Simulation summary

Within optB86b-vdW, AlGeTe2 (R-3m) is found to have an E_form of -0.2 eV atom⁻¹. Within rev-vdW-DF2, Se (elemental selenium) (P3121, #152) ([11-20], [0001] shear strain component = +2.25%) (remark: doubtful) is found to have an average nearest-neighbour interatomic distance of 2.458 Å, a minimum first-shell coordination distance d_min of Se of 2.457 Å and a longest Se–neighbour distance in the first coordination sphere of 2.460 Å. CdVPd2 (P4/mmm, #123) (in the unit cell of MgVPd2) was studied in WC, where its D(E) averaged from about 0.2 eV below to about 0.2 eV above EF equals 0.771 states/eV per atom and its ⟨vF⟩ equals 3.787 10⁵ m/s. SrCdAgSn2 (I-4m2, #119) was studied in HSE06, where its D(E) averaged from about 0.2 eV below to about 0.2 eV above EF equals 0.189 states/eV per atom. MnGaGe (Fmmm, #69) was studied in HSE12s, where its D(E) averaged from about 0.4 eV below to about 0.4 eV above EF equals 0.315 states/eV per atom, its near-EF spin polarization equals -4.70 % and its largest single-site spin moment (m_max) equals 4.425 μB. As measured, MnGaGe (Cu2Sb type, P4/nmm) has an ordered moment of 1.66 μB (for Mn, M(I) site). Within r2SCAN0, KAlSi (P-6m2, #187) is found to have a calculated minimum direct energy gap of 1.735 eV. Within MACE-MPA-0 (machine-learned potential), CaVMnP2 (I-4m2) (remark: doubtful: it relaxed to a cell whose proportions differ from the given one's by over 8%) is found to have a single-crystal elastic constant C44 of 26.34 GPa, a polycrystalline Poisson's ratio ν (Hill average) of 0.270, a longitudinal sound velocity vl (polycrystalline) of 4.682 km/s, an aggregate shear-wave velocity VS of 2.627 km/s and a Debye temperature (elastic) of 341.1 K. PrMn2Ge2 (I4/mmm) was studied in PBEsol, where its mean atomic volume equals 17 A^3/atom. Within HSE06, MgZnCd5Te7 (Cm, #8) is found to have a lattice constant a of 32.78 Å, a b lattice parameter of 4.588 Å, a unit-cell parameter c of 6.483 Å, a mass per unit volume of 5.367 g cm⁻³, an average nearest-neighbour interatomic distance of 2.778 Å and an interaxial angle β in the conventional cell of 101.4 degrees. Within r2SCAN, Cu2SnCl6 (R-3, #148) is found to have a me* of 0.53 m0. Within PBEsol, LaCo2Al (R-3m, #166) (remark: doubtful: it relaxed to a cell whose proportions differ from the given one's by over 8%) is found to have a compression modulus of 91 GPa. Within PBEsol, Na2TlPS4 (I-42m, #121) is found to have an E_form of -0.7 eV atom⁻¹. Within PET-OMAD-S (machine-learned potential), ordered CdSe0.5Te0.5 (P3m1, #156) is found to have a Hill shear modulus of 13.36 GPa, a polycrystalline Young's modulus (Hill) of 36.45 GPa, a single-crystal elastic constant C11 of 62.36 GPa, a single-crystal elastic constant C12 of 37.48 GPa, a single-crystal elastic constant C13 of 31.98 GPa and a single-crystal elastic constant C33 of 73.46 GPa. Within PBEsol+SOC, Fe4Sn3 (I4/mmm, #139) is found to have a D(E) averaged from about 0.2 eV below to about 0.2 eV above EF of 0.787 states/eV per atom, a largest single-site spin moment (m_max) of 2.492 μB and a max. abs. orbital moment on a single atom of 0.075 μB. Within mBEEF, Cs2KInI4 (P2/m) is found to have a mean atomic volume of 53 A^3/atom. Within r2SCAN, SrVNO2 (Ima2, #46) is found to have a me* of 0.87 m0.